{"formula": "Al2Au", "sg": "Fm-3m, No. 225", "case": "fluorite structure, (001)[110] shear, other stress components relaxed", "xc": "r²SCAN", "shear-induced dilatation at 1.4% shear strain [%]": 0.0, "shear-induced dilatation at 3.5% shear strain [%]": 0.0, "shear-induced dilatation at 7% shear strain [%]": -0.1, "shear-induced dilatation at 10.5% shear strain [%]": -0.1}
{"formula": "InP", "sg": "F-43m, No. 216", "case": "ordered substitutional alloy with Al occupying 1/8 of the In sites, neutral In7AlP8 supercell, space group F-43m, uniaxial tension along [111], all other stress components relaxed", "xc": "r²SCAN", "volume change at 15% tensile strain [%]": 10.4, "volume change at 16.3% tensile strain [%]": 11.7, "volume change at 17.5% tensile strain [%]": 12.8, "volume change at 18.8% tensile strain [%]": 14.3, "volume change at 20% tensile strain [%]": 15.7}